Computed values

NV⁻ center in 3C-SiC with three Sn atoms at back sites under (+0.1, +0.1, −1)% strain by PBE spin-spin tensor → spin-Hamiltonian parameter D 1467 MHz